Computed values

Formula	System	Functional	Remark	Result
amorphous In-Ga-Zn oxide (In:Ga:Zn = 1:4:1)	O atom (bonded to 1 In and 2 Ga at 1.84 to 2.28 Å), defect-free, quenched sample 4	LAK on r²SCAN geometries	such values missed their lab check; a learned potential made the glass	nuclear quadrupole coupling constant C_Q of ¹⁷O 4.80 MHz
In-Zn-O in the amorphous phase (In:Zn at. ratio 2:1)	O atom (bonded to 3 In and 1 Zn at 1.92 to 2.26 Å), quenched sample no. 5, free of defects	r²SCAN with semicore states	such values missed their lab check; a learned potential made the glass	nuclear quadrupole coupling constant C_Q of ¹⁷O -1.75 MHz
amorphous Ga-Zn oxide (Ga:Zn = 5:1)	O atom (bonded to 3 Ga; 3.10 Å from the defect) at an O vacancy (charge +2; the missing O was bonded to 4 Ga; nearest metals Ga at 2.0 Å, Ga at 2.1 Å, Ga at 2.3 Å, Ga at 2.4 Å and Ga at 3.6 Å)	r²SCAN	such values missed their lab check; a learned potential made the glass	nuclear quadrupole coupling constant C_Q of ¹⁷O 5.05 MHz; asymmetry parameter η of the electric field gradient tensor 0.64
non-crystalline In–Ga–Zn oxide with [In]:[Ga]:[Zn] = 3:2:1	O atom (bonded to 3 In; 3.24 Å from the defect) at interstitial H (charge +1; as a hydroxyl; nearest metals In at 2.3 Å, In at 2.5 Å, In at 2.6 Å, Zn at 2.7 Å and In at 2.8 Å)	HSE06 on r²SCAN geometries	such values missed their lab check; a learned potential made the glass	nuclear quadrupole coupling constant C_Q of ¹⁷O 5.47 MHz
amorphous phase of InGaZnO4 (3 K/ps quench)	O atom (bonded to 1 In and 2 Ga; 2.87 Å from the defect) at an O vacancy (charge +2; the missing O was bonded to 1 In and 1 Ga; nearest metals In at 2.3 Å, Zn at 2.9 Å, Ga at 3.1 Å, In at 3.2 Å and In at 3.3 Å)	HSE06 on r²SCAN geometries	such values missed their lab check; a learned potential made the glass; includes a lasting rearrangement of the glass	nuclear quadrupole coupling constant C_Q of ¹⁷O 5.48 MHz
In-Zn-O in the amorphous phase (In:Zn at. ratio 1:1)	O atom (bonded to 1 In and 3 Zn; 3.84 Å from the defect) at an O vacancy holding one H (charge +1; as H on metal; the missing O was bonded to 1 In and 3 Zn; nearest metals In at 1.8 Å, Zn at 2.1 Å, Zn at 2.3 Å, Zn at 3.1 Å and Zn at 3.3 Å)	LAK on r²SCAN geometries	such values missed their lab check; a learned potential made the glass; includes a lasting rearrangement of the glass	nuclear quadrupole coupling constant C_Q of ¹⁷O 2.84 MHz
In-Ga-O in the amorphous phase (In:Ga at. ratio 2:1)	O atom (bonded to 2 In and 2 Ga at 1.88 to 2.27 Å), quenched sample no. 5, free of defects	LAK on r²SCAN geometries	such values missed their lab check; a learned potential made the glass	nuclear quadrupole coupling constant C_Q of ¹⁷O 1.38 MHz
amorphous Ga-Zn oxide (Ga:Zn = 2:1)	O atom (bonded to 3 Ga; 2.62 Å from the defect) at an O vacancy holding one H (charge -1; as H on metal; the missing O was bonded to 2 Ga and 1 Zn; nearest metals Zn at 1.8 Å, Ga at 1.8 Å, Ga at 2.4 Å, Ga at 3.0 Å and Ga at 3.2 Å)	r²SCAN	such values missed their lab check; a learned potential made the glass; it may ionize in a larger cell; metals trap two of the electrons	nuclear quadrupole coupling constant C_Q of ¹⁷O 5.30 MHz; asymmetry parameter η of the electric field gradient tensor 0.44